Calculated properties

Within r2SCAN+rVV10, La$_2$MgAl$_7$ (P$\bar{4}$m2, #115) is found to have an enthalpy of formation of -0.37 eV/atom.
MgNbN$_2$ (P6$_3$/mmc, #194) was studied in DFT (r2SCAN), where its ρ equals 5.82 g/cm^3, its formation energy with respect to competing phases equals 60 meV per atom, its cohesive energy equals 5.68 eV/atom and its D(E$_F$) equals 0.33 per eV per atom.
Within r2SCAN+rVV10, Sr$_3$In$_2$P$_4$ (Pnnm, #58) is found to have a bulk modulus B of 49 GPa.
Within DFT (r2SCAN), the (001) surface of Cu2CdSnTeSe3 (Cm) is found to have a specific surface energy of 0.26 J/m2.
trirutile-type lithium hexafluorotitanate was studied in derived from HSE06, and from the study of self-trapping (r2SCAN, with the carrier's self-interaction removed), with any spin-orbit correction, where its theoretical self-trapped electron level above the VBM (any SOC correction included in the gap) equals 3.94 eV.
Within DFT (r2SCAN), a (20$\bar{1}$)-oriented surface of Ca$_2$AgSn$_2$ (C2/m, #12) is found to have a work function Φ of 3.18 eV.
A (110)-oriented surface of Na$_2$MgCrF$_7$ weberite was studied in r2SCAN+U, where its specific surface energy equals 0.75 J/m2.
The (010) surface of Sc2Cu3 (Cmcm) was studied in DFT (r2SCAN), where its OH adsorption energy using the regularized-restored SCAN (r²SCAN) functional equals -2.44 eV, its r²SCAN adsorption energy of Cl equals -2.81 eV and its ΔE(Cl*) − ΔE(OH*) computed with r2SCAN equals -0.363 eV.
Within DFT (r2SCAN), a (001)-oriented surface of Co$_4$InGe$_6$ (I$\bar{4}$2m, #121) is found to have a ΔE$_{ads}$ of undissociated NH$_3$ at the r²SCAN level of -0.53 eV.
2H-TaS2 (P63/mmc) was studied in r2SCAN+rVV10, where its theoretical band gap equals 0.00 eV.
Within DFT (r2SCAN), a (010)-oriented surface of Sc$_5$SbTe$_5$ (C2/m, #12) is found to have a work function Φ of 3.76 eV.
Within DFT (r2SCAN), Cs$_2$Mg$_3$SnP$_4$ (Ibam, #72) is found to have an enthalpy of formation of -0.71 eV/atom.